First-principles data

rev-vdW-DF2 on r2SCAN+rVV10 geometries predicts that one N2 molecule in Al3O3N in the amorphous state (remark: not checked against measurements; a learned potential made the glass; for the intact gas, which may also react with the glass) has a ΔE_sol (free gas → lowest-energy site, negative if exothermic, median over 5 cells) of 1.85 eV. r2SCAN on r2SCAN+rVV10 geometries gives one Cl2 molecule in TiSi2O6 in the amorphous state (remark: not checked against measurements; a learned potential made the glass; for the intact gas, which may also react with the glass; in some cells counted from a lower form of the glass) a ΔE_sol (free gas → lowest-energy site, negative if exothermic, median over 5 cells) of -0.11 eV.